First-principles data

Crystal & Symmetry & Case & Functional & Result \\
\hline
tetragonal Ca₃Zn & P4/mmm & - & SevenNet-l3i5 (machine-learned potential) & shear modulus (Hill average) 11.55 GPa; Young's modulus (Hill average) 29.28 GPa; elastic constant C11 38.44 GPa; elastic constant C12 11.16 GPa; elastic constant C13 14.17 GPa; elastic constant C33 32.68 GPa \\
tetragonal W₈CoNi & P4/n & superlattice with a 2 + 2 repeat & EAM (force field) & shear modulus (Hill average) 118.4 GPa; Young's modulus (Hill average) 303.0 GPa; Poisson's ratio (Hill average) 0.280; longitudinal speed of sound in a polycrystal 4.738 km/s; transverse speed of sound in a polycrystal 2.621 km/s; elastic Debye temperature 350.1 K \\
tetragonal Ta₄W₂TiAl & P4/mmm & superlattice with a 1 + 1 repeat & PET-OMat-S (machine-learned potential) & shear modulus (Hill average) 58.93 GPa; Young's modulus (Hill average) 159.8 GPa; elastic constant C11 262.5 GPa; elastic constant C12 155.3 GPa; elastic constant C13 146.7 GPa; elastic constant C33 239.6 GPa \\
TaPdPtNi & P4/mmm & 2 + 2 superlattice & SevenNet-0 (machine-learned potential) & shear modulus (Hill average) 48.71 GPa; Young's modulus (Hill average) 135.6 GPa; Poisson's ratio (Hill average) 0.392 \\